First-principles data

Compound  Space group  Case  Method  Result
high quartz (O₂Si)  -  [11̄00] axis strained uniaxially by +1.5%  DFT-PBEsol  energy relative to the unstrained cell 1.187 meV/atom; uniaxial stress, positive in tension 1.906 GPa
Zn3In2S6  P3m1  +2.25% uniaxial strain along [1-100], other dimensions held  rev-vdW-DF2  energy relative to the unstrained cell 2.973 meV/atom; uniaxial stress, positive in tension 2.142 GPa
MgO₃Sn  R32  +2.4% strain along the [112̄0] axis, no transverse cell relaxation  DFT-PBEsol  energy relative to the unstrained cell 5.053 meV/atom; uniaxial stress, positive in tension 6.291 GPa
AgCl₂Cu  P3m1  +3.6% (0001) biaxial strain  GFN1-xTB (tight binding)  energy relative to the unstrained cell 9.620 meV/atom; mean in-plane stress, positive in tension 1.843 GPa
rock-salt NSc  -  biaxially strained by +3.6% in the (001) plane, cell otherwise fixed  PET-OMat-S+D3(BJ) (machine-learned potential)  energy relative to the unstrained cell 41.11 meV/atom; mean in-plane stress, positive in tension 14.77 GPa
Al₃AsP₂  P3m1  sheared by +2.25% between the [11̄00] and [112̄0] axes  PET-MAD-S 1.6 (machine-learned potential)  energy relative to the unstrained cell 1.471 meV/atom; shear stress 1.038 GPa
4H-Si  -  +2% (112̄0) biaxial strain  CHGNet 0.3.0 (machine-learned potential)  energy relative to the unstrained cell 5.104 meV/atom; mean in-plane stress, positive in tension 1.688 GPa
In2GaAlO6  P-6m2  -0.8% uniaxial strain along [0001]  MACE-MPA-0+D3(BJ) (machine-learned potential)  energy relative to the unstrained cell 0.480 meV/atom; uniaxial stress, positive in tension -1.686 GPa